DFT results

crystal; symmetry; functional; result
CsLuGeS3; P21/m; r2SCAN+rVV10; "d_NN(Ge–S) 2.30 Å; d_NN(Lu–S) 2.63 Å; d_NN(Cs–S) 3.47 Å"
Ca-Ir-Al compound CaIrAl5; P4/mmm; r2SCAN; "d_NN(Ir–Al) 2.53 Å; nearest-neighbour spacing d(Al–Al) 2.67 Å; d_NN(Ca–Al) 3.00 Å"